Simulation summary

* triclinic ordered In0.5Ga0.5P0.5As0.5 in No. 1: r²SCAN calculated widest gap near the Fermi level 0.464 eV, calculated gap between filled and empty levels 0.464 eV
* Cd4Se3Te in Cm, Sb substituting for Cd (site 1 of 4), 25% Sb: MS2 calculated widest gap near the Fermi level 0.422 eV, calculated gap between filled and empty levels 0.000 eV